{"compound": "Ag2MgSiS4", "space_group": "I-42m", "method": "hybrid DFT (HSE06)", "computed minimum direct band gap [eV]": 2.729}
{"compound": "zinc-blende CdS", "space_group": "F-43m", "system": "+1% biaxial strain in the (110) plane", "method": "hybrid DFT (HSE06)", "computed minimum direct band gap [eV]": 1.821, "measured": "unstrained CdS (sphalerite, F-43m): band gap 2.42 eV (298 K)"}
{"compound": "delafossite AlCuO2", "space_group": "R-3m", "system": "(10-10) in-plane biaxial strain of +0.5%", "method": "hybrid DFT (HSE06)", "computed minimum direct band gap [eV]": 4.011}
{"compound": "BAl4As4Sb", "space_group": "Imm2", "method": "evGW0@r2SCAN", "computed minimum direct band gap [eV]": 1.339}